Relaxed structures from a DFT study of SiHMe3 adsorbed on bare θ-TaN(0001), ending in Ta

They can include metastable forms and reference structures, such as a clean host or a free molecule. Learned potentials proposed many of the starting structures, and made any amorphous part.

A slab (C3H10N36SiTa48), relaxed in r2SCAN+rVV10 with the first 36 atoms held:
98
Lattice="10.1499 0 0 -5.0749 8.79 0 0 0 30" pbc="T T F"
Ta 0 0 5
Ta 5.075 0 5
Ta 2.537 1.465 5
Ta 7.612 1.465 5
Ta 0 2.93 5
Ta 5.075 2.93 5
Ta -2.537 4.395 5
Ta 2.537 4.395 5
Ta 0 5.86 5
Ta 5.075 5.86 5
Ta -2.537 7.325 5
Ta 2.537 7.325 5
N 3.383 0 6.44
N 8.458 0 6.44
N 0.846 1.465 6.44
N 5.921 1.465 6.44
N -1.692 2.93 6.44
N 3.383 2.93 6.44
N 0.846 4.395 6.44
N 5.921 4.395 6.44
N -1.692 5.86 6.44
N 3.383 5.86 6.44
N -4.229 7.325 6.44
N 0.846 7.325 6.44
Ta 0 0 7.88
Ta 5.075 0 7.88
Ta 2.537 1.465 7.88
Ta 7.612 1.465 7.88
Ta 0 2.93 7.88
Ta 5.075 2.93 7.88
Ta -2.537 4.395 7.88
Ta 2.537 4.395 7.88
Ta 0 5.86 7.88
Ta 5.075 5.86 7.88
Ta -2.537 7.325 7.88
Ta 2.537 7.325 7.88
N 3.384 0.001 9.321
N 8.455 0.003 9.325
N 0.845 1.464 9.321
N 5.922 1.467 9.331
N 3.388 2.929 9.325
N 8.455 2.926 9.325
N 0.846 4.393 9.322
N 5.919 4.39 9.325
N -1.692 5.859 9.319
N 3.383 5.859 9.321
N 0.846 7.326 9.321
N 5.919 7.324 9.322
Ta 5.077 0.003 10.772
Ta 10.147 0.003 10.767
Ta 2.54 1.465 10.766
Ta 7.61 1.466 10.786
Ta -0.002 2.927 10.766
Ta 5.077 2.929 10.786
Ta 2.541 4.394 10.767
Ta 7.611 4.393 10.767
Ta 0.001 5.859 10.759
Ta 5.073 5.857 10.766
Ta -2.539 7.325 10.759
Ta 2.536 7.327 10.766
N 8.455 0.001 12.197
N 0.851 1.462 12.174
N 5.921 1.466 12.221
N -1.689 2.926 12.191
N 3.386 2.928 12.197
N 0.848 4.389 12.167
N 5.916 4.396 12.191
N -1.687 5.868 12.163
N 3.378 5.862 12.174
N 0.849 7.312 12.166
N 5.915 7.324 12.167
N -1.705 8.786 12.166
Ta 2.515 1.459 13.634
Ta 0.023 2.938 13.637
Ta -2.509 4.444 13.613
Ta 2.519 4.39 13.639
Ta 0.004 5.857 13.63
Ta 5.071 5.884 13.636
Ta -2.542 7.327 13.63
Ta 2.543 7.303 13.634
Ta -0.027 8.744 13.632
Ta 5.08 8.772 13.639
Ta 7.646 1.45 13.728
Ta 5.045 2.952 13.729
H 6.821 3.023 14.615
H 8.517 1.435 15.721
H 4.603 3.708 15.716
Si 5.818 1.294 15.865
C 7.643 1.372 16.431
C 4.988 2.922 16.428
H 0.4 7.765 16.801
H -1.118 8.677 16.819
H 7.85 0.452 16.982
H 4.092 2.651 16.989
C -0.04 8.749 16.959
H 7.79 2.242 17.075
H 5.677 3.485 17.061
H 5.237 0.272 17.991

A slab (C3H10N36SiTa48), relaxed in r2SCAN+rVV10 with the first 36 atoms held:
98
Lattice="10.1499 0 0 -5.0749 8.79 0 0 0 30" pbc="T T F"
Ta 0 0 5
Ta 5.075 0 5
Ta 2.537 1.465 5
Ta 7.612 1.465 5
Ta 0 2.93 5
Ta 5.075 2.93 5
Ta -2.537 4.395 5
Ta 2.537 4.395 5
Ta 0 5.86 5
Ta 5.075 5.86 5
Ta -2.537 7.325 5
Ta 2.537 7.325 5
N 3.383 0 6.44
N 8.458 0 6.44
N 0.846 1.465 6.44
N 5.921 1.465 6.44
N -1.692 2.93 6.44
N 3.383 2.93 6.44
N 0.846 4.395 6.44
N 5.921 4.395 6.44
N -1.692 5.86 6.44
N 3.383 5.86 6.44
N -4.229 7.325 6.44
N 0.846 7.325 6.44
Ta 0 0 7.88
Ta 5.075 0 7.88
Ta 2.537 1.465 7.88
Ta 7.612 1.465 7.88
Ta 0 2.93 7.88
Ta 5.075 2.93 7.88
Ta -2.537 4.395 7.88
Ta 2.537 4.395 7.88
Ta 0 5.86 7.88
Ta 5.075 5.86 7.88
Ta -2.537 7.325 7.88
Ta 2.537 7.325 7.88
N 8.456 0.004 9.324
N 0.843 1.466 9.321
N 5.925 1.465 9.325
N 3.383 2.929 9.318
N 8.457 2.929 9.331
N 0.843 4.392 9.321
N 5.925 4.393 9.325
N -1.694 5.855 9.324
N 3.383 5.86 9.321
N -4.229 7.324 9.32
N 0.845 7.324 9.32
N -1.692 8.788 9.321
Ta -0.002 0.003 10.765
Ta 5.077 -0.001 10.764
Ta 2.536 1.465 10.76
Ta 7.614 1.467 10.786
Ta -0.003 2.929 10.778
Ta 5.079 2.93 10.766
Ta -2.536 4.391 10.786
Ta 2.536 4.394 10.76
Ta -0.002 5.856 10.765
Ta 5.077 5.86 10.764
Ta -2.539 7.321 10.765
Ta 2.535 7.327 10.765
N 0.854 1.457 12.176
N 5.92 1.459 12.188
N -1.687 2.928 12.225
N 3.378 2.929 12.165
N 0.852 4.399 12.175
N 5.92 4.398 12.189
N -1.695 5.858 12.194
N 3.381 5.859 12.166
N 0.843 7.321 12.17
N 5.917 7.328 12.17
N -1.693 8.787 12.166
N 3.38 8.789 12.194
Ta 2.55 1.441 13.629
Ta 5.024 2.93 13.615
Ta 2.547 4.412 13.629
Ta 0.016 5.883 13.625
Ta 5.047 5.874 13.635
Ta -2.535 7.332 13.639
Ta 2.54 7.315 13.638
Ta -5.058 8.762 13.626
Ta -0.025 8.777 13.635
Ta 7.599 1.43 13.72
Ta 0.066 2.93 13.689
Ta -2.55 4.43 13.718
H 6.657 2.929 14.634
H 1.124 2.92 15.592
H 7.251 0.664 15.76
Si -1.512 2.929 15.811
H -2.904 5.182 15.778
C 0.293 2.921 16.372
C 7.742 1.389 16.47
C -2.407 4.461 16.486
H 8.457 0.762 17.005
H 0.499 2.02 16.952
H 0.505 3.817 16.957
H -1.691 5.087 17.019
H 6.922 1.683 17.128
H 6.928 4.161 17.148

A slab (C3H10N36SiTa48), relaxed in r2SCAN+rVV10 with the first 36 atoms held:
98
Lattice="10.1499 0 0 -5.0749 8.79 0 0 0 30" pbc="T T F"
Ta 0 0 5
Ta 5.075 0 5
Ta 2.537 1.465 5
Ta 7.612 1.465 5
Ta 0 2.93 5
Ta 5.075 2.93 5
Ta -2.537 4.395 5
Ta 2.537 4.395 5
Ta 0 5.86 5
Ta 5.075 5.86 5
Ta -2.537 7.325 5
Ta 2.537 7.325 5
N 3.383 0 6.44
N 8.458 0 6.44
N 0.846 1.465 6.44
N 5.921 1.465 6.44
N -1.692 2.93 6.44
N 3.383 2.93 6.44
N 0.846 4.395 6.44
N 5.921 4.395 6.44
N -1.692 5.86 6.44
N 3.383 5.86 6.44
N -4.229 7.325 6.44
N 0.846 7.325 6.44
Ta 0 0 7.88
Ta 5.075 0 7.88
Ta 2.537 1.465 7.88
Ta 7.612 1.465 7.88
Ta 0 2.93 7.88
Ta 5.075 2.93 7.88
Ta -2.537 4.395 7.88
Ta 2.537 4.395 7.88
Ta 0 5.86 7.88
Ta 5.075 5.86 7.88
Ta -2.537 7.325 7.88
Ta 2.537 7.325 7.88
N 8.457 0.001 9.32
N 0.844 1.466 9.32
N 5.921 1.464 9.322
N -1.693 2.932 9.327
N 3.383 2.93 9.32
N 0.842 4.396 9.325
N 5.925 4.394 9.324
N -1.69 5.855 9.328
N 3.383 5.859 9.32
N -4.229 7.324 9.321
N 0.844 7.321 9.322
N -1.693 8.788 9.321
Ta -0.001 0.002 10.762
Ta 2.535 1.466 10.761
Ta 7.613 1.468 10.77
Ta -0.003 2.933 10.775
Ta 5.076 2.929 10.766
Ta -2.536 4.395 10.786
Ta 2.534 4.397 10.766
Ta 0 5.858 10.78
Ta 5.08 5.86 10.765
Ta -2.536 7.32 10.77
Ta 2.537 7.322 10.762
Ta -0.002 8.787 10.764
N 0.848 1.46 12.174
N 5.915 1.458 12.171
N 3.377 2.929 12.17
N 8.451 2.939 12.201
N 0.845 4.401 12.196
N 5.918 4.394 12.191
N -1.687 5.857 12.216
N 3.391 5.859 12.167
N -4.229 7.33 12.172
N 0.849 7.329 12.18
N -1.7 8.788 12.17
N 3.383 8.784 12.17
Ta -0.003 0.007 13.636
Ta 5.072 0 13.63
Ta 7.608 1.429 13.639
Ta 2.525 1.461 13.633
Ta 0.01 2.925 13.65
Ta 5.04 2.916 13.63
Ta 2.575 4.379 13.636
Ta 5.05 5.862 13.631
Ta 2.557 7.343 13.629
Ta -2.551 7.355 13.638
Ta 7.601 4.408 13.726
Ta 0.027 5.876 13.705
H 6.729 2.863 14.644
H 0.537 6.734 15.6
H 6.704 4.848 15.671
Si -0.806 4.409 15.831
C 0.132 5.981 16.349
C -2.607 4.67 16.405
H 0.909 2.791 16.762
H -0.725 2.12 16.874
H 1.031 5.682 16.891
C -0.137 3.034 16.954
H 7.2 3.819 16.997
H -2.631 5.584 17.002
H -0.508 6.598 16.983
H -0.217 3.413 17.979

A slab (C3H10N36SiTa48), relaxed in r2SCAN+rVV10 with the first 36 atoms held:
98
Lattice="10.1499 0 0 -5.0749 8.79 0 0 0 30" pbc="T T F"
Ta 0 0 5
Ta 5.075 0 5
Ta 2.537 1.465 5
Ta 7.612 1.465 5
Ta 0 2.93 5
Ta 5.075 2.93 5
Ta -2.537 4.395 5
Ta 2.537 4.395 5
Ta 0 5.86 5
Ta 5.075 5.86 5
Ta -2.537 7.325 5
Ta 2.537 7.325 5
N 3.383 0 6.44
N 8.458 0 6.44
N 0.846 1.465 6.44
N 5.921 1.465 6.44
N -1.692 2.93 6.44
N 3.383 2.93 6.44
N 0.846 4.395 6.44
N 5.921 4.395 6.44
N -1.692 5.86 6.44
N 3.383 5.86 6.44
N -4.229 7.325 6.44
N 0.846 7.325 6.44
Ta 0 0 7.88
Ta 5.075 0 7.88
Ta 2.537 1.465 7.88
Ta 7.612 1.465 7.88
Ta 0 2.93 7.88
Ta 5.075 2.93 7.88
Ta -2.537 4.395 7.88
Ta 2.537 4.395 7.88
Ta 0 5.86 7.88
Ta 5.075 5.86 7.88
Ta -2.537 7.325 7.88
Ta 2.537 7.325 7.88
N 8.455 0.004 9.325
N 0.843 1.466 9.322
N 5.925 1.465 9.325
N 3.383 2.929 9.319
N 8.458 2.928 9.331
N 0.843 4.392 9.322
N 5.924 4.393 9.323
N -1.693 5.856 9.323
N 3.382 5.861 9.322
N -4.229 7.325 9.321
N 0.845 7.324 9.321
N -1.692 8.789 9.322
Ta -0.002 0.003 10.767
Ta 5.078 0 10.765
Ta 2.537 1.466 10.762
Ta 7.614 1.466 10.787
Ta -0.002 2.928 10.778
Ta 5.078 2.93 10.766
Ta -2.536 4.391 10.78
Ta 2.535 4.393 10.761
Ta -0.002 5.857 10.764
Ta 5.075 5.86 10.763
Ta -2.538 7.323 10.765
Ta 2.534 7.327 10.766
N 3.384 0.001 12.169
N 0.856 1.457 12.178
N 5.922 1.46 12.191
N -1.684 2.921 12.222
N 3.381 2.93 12.17
N 0.851 4.399 12.178
N 5.917 4.399 12.181
N -1.694 5.861 12.186
N 3.378 5.859 12.168
N 0.841 7.321 12.175
N 5.918 7.327 12.169
N 3.379 8.788 12.197
Ta 2.554 1.442 13.632
Ta 5.041 2.933 13.621
Ta 2.549 4.417 13.629
Ta 0.006 5.872 13.63
Ta 5.058 5.874 13.636
Ta -2.542 7.322 13.644
Ta 2.535 7.315 13.639
Ta -0.026 8.781 13.636
Ta 5.091 8.757 13.628
Ta 7.599 1.44 13.732
Ta 0.059 2.936 13.695
Ta -2.544 4.422 13.666
H 6.67 2.965 14.658
H 1.187 2.847 15.513
H 7.289 0.614 15.713
Si -1.475 2.926 15.867
C 0.368 2.81 16.313
C 7.778 1.338 16.428
H 6.926 4.569 16.704
H 0.57 1.875 16.837
H 0.622 3.669 16.937
H -1.585 5.188 16.928
H 8.489 0.704 16.961
C -2.201 4.29 16.962
H 6.953 1.621 17.087
H -2.212 3.902 17.987

A slab (C3H10N36SiTa48), relaxed in r2SCAN+rVV10 with the first 36 atoms held:
98
Lattice="10.1499 0 0 -5.0749 8.79 0 0 0 30" pbc="T T F"
Ta 0 0 5
Ta 5.075 0 5
Ta 2.537 1.465 5
Ta 7.612 1.465 5
Ta 0 2.93 5
Ta 5.075 2.93 5
Ta -2.537 4.395 5
Ta 2.537 4.395 5
Ta 0 5.86 5
Ta 5.075 5.86 5
Ta -2.537 7.325 5
Ta 2.537 7.325 5
N 3.383 0 6.44
N 8.458 0 6.44
N 0.846 1.465 6.44
N 5.921 1.465 6.44
N -1.692 2.93 6.44
N 3.383 2.93 6.44
N 0.846 4.395 6.44
N 5.921 4.395 6.44
N -1.692 5.86 6.44
N 3.383 5.86 6.44
N -4.229 7.325 6.44
N 0.846 7.325 6.44
Ta 0 0 7.88
Ta 5.075 0 7.88
Ta 2.537 1.465 7.88
Ta 7.612 1.465 7.88
Ta 0 2.93 7.88
Ta 5.075 2.93 7.88
Ta -2.537 4.395 7.88
Ta 2.537 4.395 7.88
Ta 0 5.86 7.88
Ta 5.075 5.86 7.88
Ta -2.537 7.325 7.88
Ta 2.537 7.325 7.88
N 3.382 0 9.321
N 0.844 1.467 9.324
N 5.92 1.464 9.322
N -1.689 2.93 9.324
N 3.381 2.931 9.323
N 0.845 4.394 9.329
N 5.921 4.394 9.321
N -1.689 5.859 9.323
N 3.381 5.857 9.323
N -4.229 7.324 9.321
N 0.844 7.322 9.323
N 3.382 8.788 9.321
Ta 5.074 0 10.765
Ta 10.148 -0.001 10.764
Ta 2.537 1.467 10.768
Ta 7.613 1.463 10.765
Ta 0.001 2.931 10.779
Ta 5.076 2.931 10.765
Ta -2.536 4.395 10.768
Ta 2.535 4.395 10.778
Ta 0.001 5.857 10.778
Ta 5.076 5.86 10.765
Ta -2.537 7.326 10.765
Ta 2.536 7.323 10.767
N 3.38 0.002 12.175
N 0.843 1.457 12.183
N 5.921 1.464 12.174
N 3.39 2.927 12.181
N 8.453 2.924 12.184
N 0.843 4.391 12.199
N 5.924 4.393 12.175
N -1.698 5.864 12.181
N 3.388 5.86 12.181
N -4.23 7.325 12.174
N 0.843 7.33 12.181
N 3.381 8.786 12.175
Ta 5.076 0 13.639
Ta 2.542 1.455 13.639
Ta 7.607 1.465 13.635
Ta 5.076 2.923 13.637
Ta 7.602 4.394 13.639
Ta 5.074 5.861 13.639
Ta -2.544 7.322 13.637
Ta 2.54 7.33 13.638
Ta -5.072 8.786 13.635
Ta -0.024 2.888 13.685
Ta 2.587 4.392 13.673
Ta -0.028 5.902 13.673
H 0.854 4.411 14.77
H -0.442 2.167 16.002
H 3.357 4.374 16.148
H -0.429 6.558 16.151
Si 0.826 4.36 16.411
C -0.082 2.788 16.846
C 2.612 4.342 16.957
C -0.082 5.896 16.96
H 0.575 2.132 17.422
H -0.977 3.03 17.423
H 2.814 3.426 17.517
H -0.976 5.613 17.52
H 2.811 5.215 17.583
H 0.574 6.506 17.585

A slab (C3H10N36SiTa48), relaxed in r2SCAN+rVV10 with the first 36 atoms held:
98
Lattice="10.1499 0 0 -5.0749 8.79 0 0 0 30" pbc="T T F"
Ta 0 0 5
Ta 5.075 0 5
Ta 2.537 1.465 5
Ta 7.612 1.465 5
Ta 0 2.93 5
Ta 5.075 2.93 5
Ta -2.537 4.395 5
Ta 2.537 4.395 5
Ta 0 5.86 5
Ta 5.075 5.86 5
Ta -2.537 7.325 5
Ta 2.537 7.325 5
N 3.383 0 6.44
N 8.458 0 6.44
N 0.846 1.465 6.44
N 5.921 1.465 6.44
N -1.692 2.93 6.44
N 3.383 2.93 6.44
N 0.846 4.395 6.44
N 5.921 4.395 6.44
N -1.692 5.86 6.44
N 3.383 5.86 6.44
N -4.229 7.325 6.44
N 0.846 7.325 6.44
Ta 0 0 7.88
Ta 5.075 0 7.88
Ta 2.537 1.465 7.88
Ta 7.612 1.465 7.88
Ta 0 2.93 7.88
Ta 5.075 2.93 7.88
Ta -2.537 4.395 7.88
Ta 2.537 4.395 7.88
Ta 0 5.86 7.88
Ta 5.075 5.86 7.88
Ta -2.537 7.325 7.88
Ta 2.537 7.325 7.88
N 8.455 0.002 9.322
N 0.845 1.465 9.321
N 5.922 1.467 9.328
N 3.386 2.929 9.323
N 8.455 2.928 9.325
N 0.846 4.393 9.321
N 5.92 4.391 9.327
N -1.693 5.857 9.322
N 3.384 5.859 9.32
N 0.845 7.325 9.321
N 5.92 7.323 9.322
N -1.691 8.789 9.32
Ta -0.001 0.001 10.764
Ta 5.077 0.004 10.769
Ta 2.541 1.464 10.764
Ta 7.611 1.466 10.781
Ta -0.003 2.928 10.767
Ta 5.076 2.93 10.782
Ta 2.54 4.395 10.765
Ta 7.611 4.392 10.776
Ta -0.002 5.858 10.762
Ta 5.075 5.857 10.769
Ta -2.538 7.323 10.763
Ta 2.535 7.328 10.763
N 0.853 1.464 12.169
N 5.923 1.467 12.209
N 3.377 2.926 12.185
N 8.458 2.919 12.2
N 0.848 4.391 12.167
N 5.915 4.388 12.201
N -1.688 5.864 12.177
N 3.375 5.866 12.174
N 0.84 7.322 12.17
N 5.918 7.324 12.169
N -1.688 8.786 12.176
N 3.384 8.786 12.182
Ta 2.519 1.461 13.633
Ta 0.031 2.938 13.643
Ta -2.532 4.393 13.646
Ta 2.518 4.404 13.636
Ta 0.009 5.857 13.633
Ta 5.053 5.886 13.643
Ta -2.538 7.322 13.631
Ta 2.551 7.313 13.63
Ta -5.065 8.788 13.632
Ta -0.017 8.753 13.634
Ta 7.624 1.455 13.711
Ta 5.049 2.921 13.715
H -3.391 5.875 14.661
H 8.052 0.567 15.613
H 4.084 2.791 15.603
Si 6.781 2.936 15.83
C 4.948 2.816 16.345
C 7.637 1.319 16.356
H -1.585 4.412 16.85
H 6.945 0.716 16.947
H 8.517 1.577 16.95
H 4.804 1.894 16.911
H 4.691 3.68 16.96
C 7.503 4.231 17.017
H 6.975 5.182 16.963
H 7.379 3.822 18.026

The free adsorbate (C3H10Si), relaxed in r2SCAN+rVV10:
14
C3H10Si
Si 0.009 0.018 -0.475
H 0.037 0.068 -1.965
C -0.896 -1.553 0.039
H -1.227 -2.126 -0.828
H -1.782 -1.327 0.636
H -0.256 -2.206 0.636
C -0.899 1.547 0.147
H -1.785 1.277 0.724
H -1.227 2.181 -0.678
H -0.261 2.155 0.792
C 1.789 -0.005 0.145
H 1.998 0.851 0.789
H 1.999 -0.908 0.721
H 2.501 0.028 -0.681

A slab (C3H10N36SiTa48), relaxed in rev-vdW-DF2 with the first 36 atoms held:
98
Lattice="10.1844 0 0 -5.0922 8.8199 0 0 0 30.102" pbc="T T F"
Ta 0 0 5.017
Ta 5.092 0 5.017
Ta 2.546 1.47 5.017
Ta 7.638 1.47 5.017
Ta 0 2.94 5.017
Ta 5.092 2.94 5.017
Ta -2.546 4.41 5.017
Ta 2.546 4.41 5.017
Ta 0 5.88 5.017
Ta 5.092 5.88 5.017
Ta -2.546 7.35 5.017
Ta 2.546 7.35 5.017
N 3.394 0 6.462
N 8.487 0 6.462
N 0.849 1.47 6.462
N 5.941 1.47 6.462
N -1.698 2.94 6.462
N 3.395 2.94 6.462
N 0.849 4.41 6.462
N 5.941 4.41 6.462
N -1.698 5.88 6.462
N 3.394 5.88 6.462
N -4.243 7.35 6.462
N 0.849 7.35 6.462
Ta 0 0 7.907
Ta 5.092 0 7.907
Ta 2.546 1.47 7.907
Ta 7.638 1.47 7.907
Ta 0 2.94 7.907
Ta 5.092 2.94 7.907
Ta -2.546 4.41 7.907
Ta 2.546 4.41 7.907
Ta 0 5.88 7.907
Ta 5.092 5.88 7.907
Ta -2.546 7.35 7.907
Ta 2.546 7.35 7.907
N 3.396 0 9.353
N 0.847 1.47 9.354
N 5.94 1.468 9.354
N -1.698 2.94 9.353
N 3.394 2.941 9.352
N 0.847 4.413 9.358
N 5.942 4.41 9.354
N -1.694 5.88 9.357
N 3.392 5.882 9.356
N -4.244 7.35 9.353
N 0.849 7.347 9.362
N 3.392 8.816 9.356
Ta 2.545 1.472 10.797
Ta 7.637 1.467 10.801
Ta -0.001 2.942 10.802
Ta 5.093 2.941 10.798
Ta -2.542 4.411 10.802
Ta 2.544 4.413 10.806
Ta 0.002 5.881 10.821
Ta 5.092 5.882 10.801
Ta 2.544 7.348 10.818
Ta -2.544 7.351 10.801
Ta 0.001 8.817 10.808
Ta 5.089 8.817 10.801
N 3.385 0.004 12.214
N 0.845 1.463 12.211
N 5.943 1.478 12.212
N 3.398 2.939 12.211
N 8.481 2.935 12.216
N 0.843 4.41 12.239
N 5.943 4.413 12.211
N -1.698 5.885 12.232
N 3.403 5.88 12.228
N -4.239 7.349 12.217
N 3.393 8.817 12.23
N 0.851 7.343 12.263
Ta 0.008 0.015 13.681
Ta 5.073 0.028 13.678
Ta 2.547 1.459 13.676
Ta 7.646 1.486 13.676
Ta -0.014 2.908 13.668
Ta 5.087 2.94 13.681
Ta 2.582 4.394 13.669
Ta 7.62 4.413 13.68
Ta 5.1 5.861 13.68
Ta -2.553 7.354 13.676
Ta -0.03 5.883 13.765
Ta 2.58 7.358 13.761
H 0.936 4.28 14.757
H 3.56 7.234 15.665
H -0.64 5.222 15.839
Si 0.847 7.468 15.884
C 2.69 7.282 16.402
C -0.08 5.913 16.528
H 4.227 0.278 16.834
H 5.871 0.971 16.894
C 5.287 0.049 17.008
H 2.802 6.354 16.98
H 2.949 8.157 17.018
H 0.606 5.269 17.099
H -0.886 6.288 17.177
H 0.304 8.498 18.044

A slab (C3H10N36SiTa48), relaxed in vdW-DF2 with the first 36 atoms held:
98
Lattice="10.427 0 0 -5.2135 9.03 0 0 0 30.819" pbc="T T F"
Ta 0 0 5.137
Ta 5.214 0 5.137
Ta 2.606 1.505 5.137
Ta 7.82 1.505 5.137
Ta 0 3.01 5.137
Ta 5.214 3.01 5.137
Ta -2.606 4.515 5.137
Ta 2.606 4.515 5.137
Ta 0 6.02 5.137
Ta 5.213 6.02 5.137
Ta -2.606 7.525 5.137
Ta 2.606 7.525 5.137
N 3.475 0 6.616
N 8.689 0 6.616
N 0.869 1.505 6.616
N 6.083 1.505 6.616
N -1.738 3.01 6.616
N 3.475 3.01 6.616
N 0.869 4.515 6.616
N 6.083 4.515 6.616
N -1.738 6.02 6.616
N 3.475 6.02 6.616
N -4.345 7.525 6.616
N 0.869 7.525 6.616
Ta 0 0 8.095
Ta 5.214 0 8.095
Ta 2.606 1.505 8.095
Ta 7.82 1.505 8.095
Ta 0 3.01 8.095
Ta 5.214 3.01 8.095
Ta -2.606 4.515 8.095
Ta 2.606 4.515 8.095
Ta 0 6.02 8.095
Ta 5.213 6.02 8.095
Ta -2.606 7.525 8.095
Ta 2.606 7.525 8.095
N 3.476 -0.001 9.576
N 8.689 -0.001 9.576
N 0.869 1.505 9.576
N 6.082 1.504 9.576
N -1.738 3.01 9.576
N 3.474 3.011 9.578
N 0.87 4.514 9.578
N 6.081 4.514 9.576
N -1.738 6.019 9.576
N 3.474 6.018 9.578
N -4.345 7.525 9.576
N 0.869 7.524 9.576
Ta 0 0 11.062
Ta 5.213 0.001 11.062
Ta 2.606 1.507 11.064
Ta 7.82 1.505 11.062
Ta 0.002 3.01 11.064
Ta 5.213 3.012 11.064
Ta -2.607 4.515 11.062
Ta 2.606 4.514 11.071
Ta 0.002 6.021 11.064
Ta 5.213 6.019 11.064
Ta -2.607 7.525 11.062
Ta 2.606 7.524 11.064
N 3.473 0 12.498
N 0.867 1.501 12.501
N 6.08 1.506 12.499
N -1.736 3.008 12.499
N 3.473 3.012 12.514
N 0.872 4.514 12.514
N 6.084 4.514 12.501
N -1.737 6.018 12.498
N 3.472 6.015 12.512
N 0.867 7.526 12.501
N 6.081 7.522 12.499
N 3.473 9.027 12.499
Ta 2.616 1.486 14.015
Ta 7.819 1.502 14.023
Ta -0.022 3.009 14.015
Ta 5.223 2.991 14.016
Ta 7.819 4.513 14.021
Ta -0.023 6.019 14.015
Ta 5.222 6.032 14.014
Ta -2.609 7.523 14.024
Ta 2.613 7.539 14.015
Ta -0.002 9.028 14.021
Ta 5.212 9.027 14.022
Ta 2.607 4.516 14.086
H 2.588 4.502 16.093
Si 2.594 4.522 17.617
H 1.25 6.624 17.742
H 2.981 6.985 17.742
H 1.446 2.31 17.777
H 4.533 2.959 17.769
H 0.268 3.629 17.772
H 5.084 4.639 17.754
C 1.247 3.318 18.149
C 4.315 3.964 18.138
C 2.221 6.297 18.123
H 1.191 3.273 19.241
H 4.391 3.949 19.23
H 2.203 6.381 19.214

A slab (C3H10N36SiTa48), relaxed in rev-vdW-DF2 with the first 36 atoms held:
98
Lattice="10.1844 0 0 -5.0922 8.8199 0 0 0 30.102" pbc="T T F"
Ta 0 0 5.017
Ta 5.092 0 5.017
Ta 2.546 1.47 5.017
Ta 7.638 1.47 5.017
Ta 0 2.94 5.017
Ta 5.092 2.94 5.017
Ta -2.546 4.41 5.017
Ta 2.546 4.41 5.017
Ta 0 5.88 5.017
Ta 5.092 5.88 5.017
Ta -2.546 7.35 5.017
Ta 2.546 7.35 5.017
N 3.394 0 6.462
N 8.487 0 6.462
N 0.849 1.47 6.462
N 5.941 1.47 6.462
N -1.698 2.94 6.462
N 3.395 2.94 6.462
N 0.849 4.41 6.462
N 5.941 4.41 6.462
N -1.698 5.88 6.462
N 3.394 5.88 6.462
N -4.243 7.35 6.462
N 0.849 7.35 6.462
Ta 0 0 7.907
Ta 5.092 0 7.907
Ta 2.546 1.47 7.907
Ta 7.638 1.47 7.907
Ta 0 2.94 7.907
Ta 5.092 2.94 7.907
Ta -2.546 4.41 7.907
Ta 2.546 4.41 7.907
Ta 0 5.88 7.907
Ta 5.092 5.88 7.907
Ta -2.546 7.35 7.907
Ta 2.546 7.35 7.907
N 3.395 -0.001 9.352
N 8.484 0.003 9.354
N 0.848 1.471 9.353
N 5.942 1.472 9.359
N 3.398 2.939 9.355
N 8.484 2.938 9.357
N 0.849 4.408 9.353
N 5.941 4.407 9.358
N -1.699 5.878 9.353
N 3.396 5.879 9.352
N 5.94 7.348 9.353
N 0.848 7.35 9.353
Ta 0 0.001 10.801
Ta 5.095 0.005 10.806
Ta 2.549 1.47 10.801
Ta 7.636 1.471 10.816
Ta -0.003 2.939 10.804
Ta 5.093 2.94 10.817
Ta 2.548 4.41 10.801
Ta 7.637 4.407 10.811
Ta -0.002 5.879 10.799
Ta 5.093 5.877 10.805
Ta -2.546 7.349 10.8
Ta 2.544 7.353 10.8
N 0.855 1.471 12.21
N 3.391 2.936 12.227
N 8.485 2.928 12.24
N 0.851 4.407 12.208
N 5.933 4.401 12.242
N -1.693 5.885 12.218
N 3.388 5.885 12.215
N 0.845 7.348 12.212
N 5.939 7.349 12.211
N -1.695 8.817 12.218
N 3.393 8.819 12.224
N 5.943 1.474 12.252
Ta 0.009 0.001 13.675
Ta 2.531 1.465 13.674
Ta 0.029 2.946 13.684
Ta -2.543 4.405 13.685
Ta 2.532 4.42 13.678
Ta 0.009 5.876 13.677
Ta 5.071 5.903 13.683
Ta -2.547 7.346 13.675
Ta 2.559 7.343 13.672
Ta -0.016 8.786 13.676
Ta 7.647 1.467 13.751
Ta 5.069 2.933 13.754
H 6.78 5.891 14.722
H 8.058 0.572 15.684
H 4.113 2.83 15.681
Si 6.82 2.969 15.889
C 7.657 1.335 16.427
C 4.98 2.875 16.421
H -1.548 4.412 16.92
H 6.945 0.745 17.024
H 8.546 1.583 17.027
H 4.835 1.964 17.021
H 4.737 3.767 17.018
H 7.054 5.229 17.018
C 7.562 4.258 17.086
H 7.418 3.856 18.104
